compound & case & theory & remark & result \\
\hline
clean (100) surface of TiN & reaction Ru(dmbd)(CO)3 → Ru(dmbd)(CO)2* + CO* (Ru(dmbd)(CO)3 = tricarbonyl(2,3-dimethylbutadiene)ruthenium) at a full inhibitor layer of aniline (bound by aniline → C6H6N* + ½ H2; 4.5 per nm²), less one molecule per cell,, 1.78 nm² supercell & r²SCAN+rVV10 & - & Bader charge on the reacting Ti atom in the transition state 1.85 e; Bader charge on the reacting Ru atom in the transition state 0.80 e; Bader charge on the reacting C atom in the transition state 0.85 e \\
non-crystalline TiO$_2$ with 4.1 surface OH groups per square nanometer & reaction AcOH → OAc* + H* (by O-H scission; AcOH = acetic acid), 1.46 nm² supercell & r²SCAN+rVV10 & one patch of a glass that a learned potential made & Bader charge on the reacting Ti atom in the transition state 2.32 e; Bader charge on the reacting H atom in the transition state 0.65 e \\